Computed values

MoNd2Te3O12 [Pnma, no. 62] by r²SCAN+rVV10 → effective electron mass in the b direction 0.88 m_0, electron m* (∥ c) 2.5 m_0, m_e* along a 18 m_0
SrAgRbCl4 [P2_1/m, no. 11] by r²SCAN+rVV10 → electron m* at 13° relative to the c axis 0.45 m_0, effective electron mass in the b direction 0.46 m_0, effective mass of electrons at an angle of 13° to the normal of the (100) plane 0.51 m_0
Sn3F8 [P21/c] by r²SCAN+rVV10 → electron m* at 6° relative to the c axis 0.55 m_0, effective electron mass in the b direction 0.98 m_0, effective mass of electrons at an angle of 6° to the normal of the (100) plane 1.0 m_0
Ca3P3N7 [P2/c, no. 13] by DFT (r2SCAN) → effective electron mass at 11° to the ab-plane normal 0.94 m_0, m_e* at 11° from a 1.9 m_0, effective electron mass in the b direction 2.0 m_0
C2H5Cl [P21/c] by r²SCAN+rVV10 → m_e* along a 1.4 m_0, effective electron mass in the b direction 8.5 m_0, effective mass of electrons along the ab-plane normal 11 m_0
MnNa2I2Cl2 [C2/m, no. 12] by r²SCAN+U+rVV10 → effective electron mass in the b direction 1.1 m_0, m_e* at 9° from a 13 m_0
V3NaO7 [C2, no. 5] by r²SCAN+U → effective electron mass in the b direction 1.9 m_0, m_e* at 7° from a 3.0 m_0, effective electron mass at 7° to the ab-plane normal 5.0 m_0
C20H24Cl4N2O4Pd [P-1, no. 2] by r²SCAN+rVV10 → effective electron mass at 2° to the ab-plane normal 7.0 m_0, m_e* at 14° from a 38 m_0
ZrSeS [Pmn2_1, no. 31] by r²SCAN+rVV10 → effective electron mass in the b direction 0.54 m_0, m_e* along a 0.83 m_0, electron m* (∥ c) 16 m_0
Li5NAt2 [Immm, no. 71] by DFT (r2SCAN) → m_e* along a 0.25 m_0, effective electron mass in the b direction 0.27 m_0, electron m* (∥ c) 0.29 m_0
K2TcBrCl5 [I4mm] by r²SCAN+rVV10 → conduction-band effective mass parallel to the ab plane 1.4 m_0
LiRbCl2 [Cmcm, no. 63] by r²SCAN+rVV10 → electron m* (∥ c) 0.44 m_0, m_e* along a 0.46 m_0, effective electron mass in the b direction 0.48 m_0